DFT results

ZrHfO₄ (I4₁/a), point defect Zr(Hf)⁰, 24-atom cell, from the pure elements by vdW-DF-cx (remark: doubtful: it includes the strain energy of another functional's geometry) => E_f 0.28 eV
Ga₃N₂P (P3m1), point defect Ga(N)⁰ (site 3 of 4), 36-atom cell, from the pure elements by PET-MAD-S 1.6 (machine-learned potential) => E_f 4.39 eV
Ti4Mo2AlSn (R-3m), neutral Sn-on-Mo antisite, 32-atom cell, from the pure elements by WC (remark: doubtful: it includes the strain energy of another functional's geometry) => E_f -0.14 eV
HfAl3 (C2/m), neutral Al vacancy (site 2 of 3), 32-atom cell, Hf-rich by DFT (PBEsol) => E_f 1.37 eV
NbZrHfN₃ (I4mm), point defect V(Nb)⁰, 30-atom cell, from the pure elements by PET-OMAD-S (machine-learned potential) => E_f 0.50 eV
K₅Cl₃Br₂ (C2/m), point defect Kᵢ⁰, 30-atom cell, from the pure elements by PET-OMat-S (machine-learned potential) => E_f 1.51 eV
AlSc₄N₅ (R-3m), point defect Al(Sc)⁰ (site 1 of 2), 40-atom cell, from the pure elements by PET-OMat-S (machine-learned potential) => E_f 1.99 eV
CuAl₂ (C2/m), point defect Cu(Al)⁰ (next to 6 Al and 6 Cu), 36-atom cell, Al-rich by DFT (PBE) => E_f 0.18 eV